bare Cu2O(111) surface, surface Cu atom (bonded to O, and to O of the adsorbate; 0.6 Å below the adsorbate-free surface's top heavy atom) beside intact adsorbed acetic acid, adsorbed at an areal density of 0.81/nm² by HSE06 ΔSCF on r2SCAN+rVV10 geometries (remark: its lab check passed, but had no case like this; another termination may be more stable; the surface is metastable, as it has a lower form; includes a rearrangement of the slab; less sure for a transition metal in a compound) -> ΔBE(Cu 2p3/2) vs. the substrate peak 0.29 eV